Simulation summary

crystal	symmetry	method	result
Ba₂Br₆Cd	P2₁/c, monoclinic	HSE06	calculated lowest direct bandgap 4.65 eV; calculated band gap in the presence of spin-orbit coupling 4.59 eV
CCaGeY₂	P4/mmm, tetragonal	r²SCAN	V_zz at the Ge nucleus 3.16 ×10²¹ V/m²; (V_xx − V_yy)/V_zz at the Ge site 0.00; magnitude of e²qQ/h at the Ge site 15.0 MHz; highest NQR transition frequency for Ge 2.50 MHz; V_zz at the C nucleus 0.42 ×10²¹ V/m²; (V_xx − V_yy)/V_zz at the C site 0.00
Ba2MgZn	P4/mmm	r²SCAN	real dielectric function ε_1(633 nm) -1.2; imaginary part of the dielectric constant at a wavelength of 633 nm 15
As₃AuCa₂Zn₂	P6₃/mmc, hexagonal	r²SCAN	density of states at the Fermi level with spin-orbit coupling 0.03 per eV per atom